Calculated properties

Within r2SCAN, the (111) surface of TaFe2B2 (space group P4/mbm) (remark: on (111), with the saddle 0.56 eV below the gas) is found to have a r²SCAN barrier height Eb for dissociative chemisorption of gaseous H2 of 0 eV. Within r2SCAN, the (110) surface of Fe8Ga (space group I4/mmm) (remark: on the Fe side of (110), with the saddle 0.31 eV below the gas) is found to have a r²SCAN barrier height Eb for dissociative chemisorption of gaseous H2 of 0 eV. Within r2SCAN, the (11-20) surface of Sm4Mg3Al (space group R-3m) (remark: on (11−20), with the saddle 0.15 eV below the gas) is found to have a r²SCAN barrier height Eb for dissociative chemisorption of gaseous H2 of 0 eV. Within r2SCAN, the (310) surface of Zr4CN (space group I41md) (remark: on (310), with the saddle 0.27 eV below the gas) is found to have a r²SCAN barrier height Eb for dissociative chemisorption of gaseous H2 of 0 eV. Within r2SCAN, the (001) surface of ZrHg2 (space group I4/mmm) (remark: on (001), nearest to Hg) is found to have a r²SCAN barrier height Eb for dissociative chemisorption of gaseous H2 of 1.178 eV. Within r2SCAN, the (01-11) surface of lanthanum oxyselenide (space group P-3m1) (remark: on (01−11), next to La and O) is found to have a r²SCAN barrier height Eb for dissociative chemisorption of gaseous H2 of 0.74 eV, a r2SCAN H2* dissociation barrier of 0.82 eV, a transition-state energy ETS for dissociative adsorption of H2 (r²SCAN) of 0.74 eV and a H2 dissociated-state energy with the fragments next to each other (r2SCAN meta-GGA) of 0.63 eV. The (010) surface of La4N3F (space group Cmmm) was studied in r2SCAN (remark: on the LaN side of (010), next to La), where its r²SCAN barrier height Eb for dissociative chemisorption of gaseous H2 equals 0.031 eV and its transition-state energy ETS for dissociative adsorption of H2 (r²SCAN) equals 0.03 eV. The (0001) surface of TiAl8C7 (space group R-3m) was studied in r2SCAN (remark: on the second side of (0001), next to Al and C), where its r²SCAN barrier height Eb for dissociative chemisorption of gaseous H2 equals 0.819 eV, its H2 dissociated-state energy with the fragments next to each other (r2SCAN meta-GGA) equals 0.34 eV and its transition-state energy ETS for dissociative adsorption of H2 (r²SCAN) equals 0.82 eV. The (010) surface of MgZnS2 (space group Pna21) was studied in r2SCAN (remark: on (010), next to S and Zn), where its r²SCAN barrier height Eb for dissociative chemisorption of gaseous H2 equals 1.193 eV, its r2SCAN H2* dissociation barrier equals 1.34 eV, its transition-state energy ETS for dissociative adsorption of H2 (r²SCAN) equals 1.19 eV and its H2 dissociated-state energy with the fragments next to each other (r2SCAN meta-GGA) equals 0.96 eV. Within r2SCAN, the (112) surface of UMoSi (space group Pnma) (remark: on (112), with the saddle 0.66 eV below the gas) is found to have a r²SCAN barrier height Eb for dissociative chemisorption of gaseous H2 of 0 eV. The (100) surface of Ca2Ga2O5 (space group Ima2) was studied in r2SCAN (remark: on (100), next to Ca and O), where its r²SCAN barrier height Eb for dissociative chemisorption of gaseous H2 equals 0.163 eV, its r2SCAN H2* dissociation barrier equals 0.27 eV and its transition-state energy ETS for dissociative adsorption of H2 (r²SCAN) equals 0.16 eV. Within r2SCAN, the (102) surface of CuZn2GaTe4 (space group I-42m) (remark: on (102), next to Ga and Te) is found to have a r²SCAN barrier height Eb for dissociative chemisorption of gaseous H2 of 1.079 eV, a H2 dissociated-state energy with the fragments next to each other (r2SCAN meta-GGA) of 0.31 eV and a transition-state energy ETS for dissociative adsorption of H2 (r²SCAN) of 1.08 eV. The (0001) surface of Ba5Ga5Sb (space group P-6m2) was studied in r2SCAN (remark: on the Ba side of (0001), next to Ba and Ga), where its r²SCAN barrier height Eb for dissociative chemisorption of gaseous H2 equals 0.227 eV, its H2 dissociated-state energy with the fragments next to each other (r2SCAN meta-GGA) equals -0.36 eV and its transition-state energy ETS for dissociative adsorption of H2 (r²SCAN) equals 0.23 eV. Within r2SCAN, the (130) surface of Zr3AlO (space group Cmcm) (remark: on (130), with the saddle 0.46 eV below the gas) is found to have a r²SCAN barrier height Eb for dissociative chemisorption of gaseous H2 of 0 eV. The (010) surface of Ag2HgGeTe3S (space group Cm) was studied in r2SCAN (remark: on (010), next to Hg and Te), where its r²SCAN barrier height Eb for dissociative chemisorption of gaseous H2 equals 1.085 eV and its transition-state energy ETS for dissociative adsorption of H2 (r²SCAN) equals 1.08 eV. Within r2SCAN, the (110) surface of zinc-blende GeSi (remark: on (110), nearest to Ge and Si) is found to have a r²SCAN barrier height Eb for dissociative chemisorption of gaseous H2 of 0.235 eV and a transition-state energy ETS for dissociative adsorption of H2 (r²SCAN) of 0.24 eV. Within r2SCAN, the (112) surface of Cu2CdSnTe2S2 (space group Fmm2) (remark: on the Cu2SnTe2S side of (112), nearest to Cd and S) is found to have a r²SCAN barrier height Eb for dissociative chemisorption of gaseous H2 of 0.68 eV, a transition-state energy ETS for dissociative adsorption of H2 (r²SCAN) of 0.68 eV and a H2 dissociated-state energy with the fragments next to each other (r2SCAN meta-GGA) of 0.32 eV. The (112) surface of Mg3CuGa3 (space group Imm2) was studied in r2SCAN (remark: on the MgCuGa side of (112), next to Cu), where its r²SCAN barrier height Eb for dissociative chemisorption of gaseous H2 equals 0.532 eV and its transition-state energy ETS for dissociative adsorption of H2 (r²SCAN) equals 0.53 eV. The (010) surface of Cd3Se2S (space group Cc) was studied in r2SCAN (remark: on (010), nearest to Cd and S), where its r²SCAN barrier height Eb for dissociative chemisorption of gaseous H2 equals 1.1 eV, its r2SCAN H2* dissociation barrier equals 1.16 eV, its transition-state energy ETS for dissociative adsorption of H2 (r²SCAN) equals 1.10 eV and its H2 dissociated-state energy with the fragments next to each other (r2SCAN meta-GGA) equals 0.74 eV. Within r2SCAN, the (010) surface of Ag2HgSiTe3Se (space group Cm) (remark: on (010), next to Ag and Te) is found to have a r²SCAN barrier height Eb for dissociative chemisorption of gaseous H2 of 1.027 eV, a H2 dissociated-state energy with the fragments next to each other (r2SCAN meta-GGA) of 0.61 eV and a transition-state energy ETS for dissociative adsorption of H2 (r²SCAN) of 1.03 eV. The (001) surface of La4Sb3Te (space group I4/mmm) was studied in r2SCAN (remark: on the La2SbTe side of (001), next to La and Sb), where its r²SCAN barrier height Eb for dissociative chemisorption of gaseous H2 equals 1.31 eV and its H2 dissociated-state energy with the fragments next to each other (r2SCAN meta-GGA) equals 0.90 eV. Within r2SCAN, the (010) surface of wurtzite-kesterite Ag2ZnSiS4 (remark: on (010), next to S and Zn) is found to have a r²SCAN barrier height Eb for dissociative chemisorption of gaseous H2 of 1.263 eV, a H2 dissociated-state energy with the fragments next to each other (r2SCAN meta-GGA) of 0.81 eV and a transition-state energy ETS for dissociative adsorption of H2 (r²SCAN) of 1.26 eV. The (001) surface of CuGe2As3 (space group Cc) was studied in r2SCAN (remark: on the As side of (001), next to As), where its r²SCAN barrier height Eb for dissociative chemisorption of gaseous H2 equals 0.45 eV, its H2 dissociated-state energy with the fragments next to each other (r2SCAN meta-GGA) equals -1.03 eV and its transition-state energy ETS for dissociative adsorption of H2 (r²SCAN) equals 0.45 eV. The (011) surface of NiAuIn (space group Imma) was studied in r2SCAN (remark: on (011), nearest to Ni), where its r²SCAN barrier height Eb for dissociative chemisorption of gaseous H2 equals 0.04 eV.